DFT results

Task: estimate the DFT (r2SCAN) result for NiAs-type vanadium phosphide (no spin).
Answer: shear modulus 116 GPa and modulus of elasticity 287 GPa

Task: estimate the DFT (r2SCAN) result for Y3HfO6 [P2_1/m].
Answer: incompressibility 151 GPa

Task: estimate the DFT (r2SCAN) result for UNi4Pt [F-43m].
Answer: mean atomic volume 13.2 Å3/atom

Task: estimate the DFT (r2SCAN) result for the (13-1) surface of SnGe4O9 [C2] (remark: may be polar).
Answer: γ_surf 0.84 J/m²

Q: What does DFT (r2SCAN) give for a (112) slab of La2Ni4GeSb3 [P-4m2] (remark: on (112), with the saddle 0.35 eV below the gas)?
A: The r²SCAN barrier height E_b for dissociative chemisorption of gaseous H2O is 0.00 eV.

Q: What does DFT (r2SCAN) give for Ca2Nd2NiMnO8 [Cmme] (remark: 4f moments left out; the magnetic order is undecided)?
A: The maximum local magnetic moment is 2.82 μ_B, the spontaneous magnetization is 0.12 T, the absolute DOS spin polarization at E_F is 14 % and the energy advantage of parallel spin alignment over the best alternative arrangement is 0.0 meV per magnetic atom.

Task: estimate the DFT (r2SCAN) result for a (110) slab of Pb7In16TiO40 [Fmm2].
Answer: γ_surf 1.24 J/m²

Task: estimate the r2SCAN+rVV10 result for a (112) slab of CuAu-ordered InGaSb2.
Answer: γ_surf 0.59 J/m²

Task: estimate the DFT (LDA) result for H at an interstitial site in MAX-phase Zr2InN.
Answer: H–host binding energy for a single guest atom 0.18 eV, volume occupied by a single inserted H atom 1.2 Å³ and change in total magnetic moment of the cell on adding one H atom 0.00 μ_B

Task: estimate the r2SCAN+rVV10 result for LiBiS2 [I4_1/amd].
Answer: incompressibility 56 GPa

Q: What does DFT (r2SCAN) give for Nb4Ga2C [Fd-3m]?
A: The enthalpy of formation is -0.49 eV/atom.

Task: estimate the hybrid DFT (HSE06) result for wurtzite-derived magnesium germanium nitride.
Answer: bulk modulus calculated with the HSE06 hybrid functional 165 GPa, shear modulus (HSE06) 94 GPa and modulus of elasticity (HSE06) 236 GPa